Calculated properties

gas-phase reaction Ir2Cl6 → 2 IrCl3; RPBE//PBE0-D3(BJ) (remark: not checked against measurements; an entropy counts only the lowest spin's states; a ground state's spin is unsure); enthalpy of dissociation at 298 K 178.7 kJ/mol
clean Mo(110), band of the Mo-N stretch of NH2 bonded to Mo and N (mixed with the skeletal bend at NH bonded to two Mo and N; antisymmetric Mo-N stretch of NH bonded to two Mo and N; one mode per cell) at the reacting site after the step N2H4 → NHNH2* + H* (N2H4 dissociates at a bond to H), computational cell 1.1 nm² in area; rev-vdW-DF2 (remark: not checked against measurements; the product may have lower forms); infrared intensity I⊥ (per cell, field perpendicular to the surface plane) 0.2 km/mol
amorphous HfO2 on an amorphous In2O3 substrate, O atom (bonded to 3 Hf at 2.06 to 2.40 Å; 1.9 Å from the defect's centre; 1.6 Å into the amorphous HfO2 from the interface) at an O vacancy (charge +2; at the interface) in a stack; PBEsol ΔSCF on HSE06 geometries (remark: atoms' shifts narrowly missed their lab check; one small model of the interface; includes a wider rearrangement of the stack; includes this model's interface dipole); O 1s binding energy shift relative to the average inside the defect-free amorphous In2O3 0.58 eV; initial-state (IS) core-level shift ΔEIS of O 1s, with the mean binding energy inside the defect-free amorphous In2O3 taken as zero 0.26 eV; screening contribution to the O 1s binding-energy shift with respect to the average inside the a-In2O3 without the defect 0.32 eV
excess Ag atom in non-crystalline TiO2, most stable site in each amorphous cell, cell-averaged; r²SCAN (remark: not checked against measurements; a learned potential made the glass; charge or spin leaves the guest in some cells); transition level ε(2+/+) measured from the VBM 0.75 eV
wurtzite GaN (P63mc), In on Ga's site next to Mn on Ga's site, charge 0, spin 2, about Cs symmetry, nucleus: Ga with 4 N at 1.93 to 1.96 Å, 3.23 Å from the atom with the most spin, mean of 2 alike; HSE; CQ(⁶⁹Ga) -6.80 MHz; asymmetry parameter of the electric-field-gradient (EFG) tensor 0.31; N↑ − N↓ in the atom's Voronoi cell 0.011 electrons; site-projected net spin of s character (PAW sphere) 0.004 electrons; PAW-sphere p spin population of the atom 0.008 electrons; d-projected spin magnetization within the atom's PAW sphere 0.001 electrons
reduced-density amorphous InGaZnO4 (ρ = 5.24 g cm⁻³), H atom (neighbours Zn at 1.68 Å (which has 3 O), Ga at 1.69 Å (4 O); nearest O at 2.33 and 2.41 Å) at an O vacancy with one H 2.5 Å away (charge 0; as H on metal; the missing O was bonded to 1 In, 1 Ga and 1 Zn; the metals nearest to the vacant site are In at 2.0 Å, Zn at 2.2 Å, In at 2.6 Å, Ga at 3.1 Å and Zn at 3.1 Å); HSE06 on r2SCAN geometries (remark: not checked against measurements; a learned potential made the glass; this form is never the stable one in HSE06); ¹H a_iso 31.7 MHz; principal value of A(¹H) with the smallest magnitude 29.5 MHz; ¹H hyperfine coupling tensor principal component (intermediate in magnitude) 30.0 MHz; principal ¹H hyperfine coupling constant of greatest magnitude 35.7 MHz
bare GaAs(110) slab, etch step (*As)2(*AsH)GaCl → the surface without it + GaCl(g) (GaCl leaving; once the site has reacted with 1 HCl), simulation box with 1.35 nm² in-plane area; r2SCAN+rVV10 (remark: not checked against measurements; a spin crossing wasn't calculated; a structure isn't fully relaxed; it's only for a move to another site; the saddle may be that of another motion); activation barrier 2.67 eV; backward barrier from the surface-bound products 0.95 eV
rhodium silicide (Pnma), hafnium diffusion by exchange with a vacancy, at a Rh lattice site with a paired Rh vacancy, cell axes ordered b < a < c, rich limits bounded by the pure elements or by spontaneously forming vacancies, no competing compounds included; optB86b-vdW on r2SCAN geometries (remark: the same calculation in r2SCAN missed its lab check; may not be converged with the cell's size; an upper bound; diffusion in real samples may be far faster); Q with thermal equilibrium vacancies (Rh-rich limit) 5.12 eV; Q with thermal equilibrium vacancies (Si-rich limit) 3.55 eV
a 6-atom Pd cluster on bare β-Si3N4(0001), lowest flat-lying form; r2SCAN+rVV10 (remark: the surface is metastable, as it has a lower form; the flat form isn't level); minimum Pd–Pd distance within the cluster 2.63 Å; d_min(N_surf) 2.03 Å; qB(cluster) -0.61 e; Hirshfeld-partitioned net spin moment on the supported cluster 0.0 μ_B; cluster–support adhesion energy, E_adh (gas-phase cluster fixed in the adsorbed geometry as reference, positive for binding) 19.28 eV
diamond(111), with one H on each top C atom, ordered monolayer of the alkene C12H7F17 (C-H* + R-CH=CH2 → C-CH2CH2R*, R = 1H,1H,2H,2H-perfluorodecyl); optB88-vdW on rev-vdW-DF2 geometries (remark: not checked against measurements; a small difference, which magnifies errors); ΔE per added molecule (2.61 → 3.04 molecules/nm², ΔE < 0 favorable) -3.2 eV; ΔE per added molecule (3.04 → 3.65 molecules/nm², ΔE < 0 favorable) -0.8 eV
ordered Hf0.5Zr0.5O2 (Pc), C_O–Ti_Hf, polar orthorhombic phase, Hf and Zr in alternate (001) planes, charge -2, on the O site with 2 Hf at 2.12 to 2.24 Å and 2 Zr at 2.15 to 2.26 Å, atom: C with 1 Ti at 1.88 Å, 2 Zr at 2.16 to 2.21 Å and 1 Hf at 2.21 Å, part of the defect; PBEsol ΔSCF on r2SCAN geometries (remark: such values missed their lab check); ΔEB(C 1s) relative to C_O (q = -2) 0.48 eV
single Sb adatom on Si(100)-(2×1):H (1 H per Si dimer atom); transition-state theory on PBEsol with r2SCAN+rVV10's prefactor (remark: the same calculation in r2SCAN+rVV10 missed its lab check on barriers); site-to-site jump frequency per path along the second-easiest direction at 25 °C 2.7e-15 s⁻¹; site-to-site jump frequency per path along the second-easiest direction at 100 °C 7.8e-10 s⁻¹; site-to-site jump frequency per path along the second-easiest direction at 250 °C 0.0013 s⁻¹; site-to-site jump frequency per path along the second-easiest direction at 400 °C 3.7 s⁻¹